{"compound": "bare In0.5Ga0.5As(110)", "system": "O atom (bonded to Ru, and to Ga and In of the surface) of intact adsorbed RuO4, coverage 0.69 per nm²", "method": "r2SCAN ΔSCF on r2SCAN+rVV10 geometries", "remark": "not checked against measurements; the alloy is an ordered stand-in; a bond of the surface opens", "initial-state part of the O 1s shift (relative to O bonded to Ru in gaseous RuO4) [eV]": -1.79}
{"compound": "bare bixbyite Y2O3(111)", "system": "O atom (bonded to Mo, and to Y of the surface) of intact adsorbed MoO2Cl2, coverage 0.52 per nm²", "method": "r2SCAN ΔSCF on r2SCAN+rVV10 geometries", "remark": "its lab check passed, but had no case like this; partly dissociated, with a bond stretched by over 18%; at best metastable, as a reacted form is lower", "initial-state part of the O 1s shift (relative to the substrate's own line) [eV]": 2.29}
{"compound": "hydroxylated (0001) surface of hexagonal La2O3 with 10.0 OH groups per nm²", "system": "O atom (bonded to H and C; donating an H bond to O) of intact adsorbed acetic acid, coverage = 0.83/nm2", "method": "r2SCAN ΔSCF on r2SCAN+rVV10 geometries", "remark": "not checked against measurements; one of several forms of this termination; the surface is metastable, as it has a lower form; at best metastable, as a reacted form is lower; a bond of the surface opens", "initial-state part of the O 1s shift (relative to O bonded to H and C in gaseous AcOH) [eV]": -2.81}
{"compound": "Al2O3 on InGaZnO4 (both amorphous)", "system": "O atom (bonded to 3 Ga at 1.88 to 1.98 Å; 2.3 Å from the defect's centre; 4.1 Å into the amorphous InGaZnO4 from the interface) at N on O's site with added H (charge +5; spin moment 1 μB; 3.7 Å into the amorphous InGaZnO4 from the interface) in a stack", "method": "PBEsol ΔSCF on HSE06 geometries", "remark": "atoms' shifts narrowly missed their lab check; one small model of the interface; includes a wider rearrangement of the stack; an unsure alignment; atoms move off their sites", "initial-state part of the O 1s shift (relative to the same atom without the defect) [eV]": 1.09, "final-state (screening) part of the O 1s shift (relative to the same atom without the defect) [eV]": 0.02}
{"compound": "fluorinated w-ZnO(10-10), 11.9 F nm⁻²", "system": "surface O atom (bonded to O and 2 Zn; 2.2 Å below the adsorbate-free surface's top heavy atom; one of 2 alike) beside reacted F2 (split into 2 × F (on Zn)), coverage = 0.75/nm2", "method": "r2SCAN ΔSCF on r2SCAN+rVV10 geometries", "remark": "its lab check passed, but had no case like this; the surface is metastable, as it has a lower form; other products may be lower", "initial-state part of the O 1s shift (relative to the substrate's own line) [eV]": 0.86}
{"compound": "amorphous HfO2 on amorphous In2O3", "system": "O atom (bonded to 3 In at 2.04 to 2.30 Å; 3.7 Å from the defect's centre; 4.1 Å into the amorphous In2O3 from the interface) at an O vacancy with 2 N in place of 2 O beside it (charge +3; spin moment 1 μB; 1.0 Å into the amorphous In2O3 from the interface) in a stack", "method": "PBEsol ΔSCF on HSE06 geometries", "remark": "atoms' shifts narrowly missed their lab check; one small model of the interface; includes a wider rearrangement of the stack; an unsure alignment; atoms move off their sites; the defect has rebonded away from its first site", "initial-state part of the O 1s shift (relative to the mean line inside the amorphous In2O3 without the defect) [eV]": 0.23, "final-state (screening) part of the O 1s shift (relative to the mean line inside the amorphous In2O3 without the defect) [eV]": -0.04}